[r2SCAN+rVV10 with HSE06 band edges] cinnabar (HgS) (P3221), Ni on Hg's site: (+1/0) charge transition level above the VBM = 0.37 eV, (+1/0) charge transition level below the CBM = 1.84 eV, (0/-1) charge transition level above the VBM = 1.69 eV, (0/-1) charge transition level below the CBM = 0.52 eV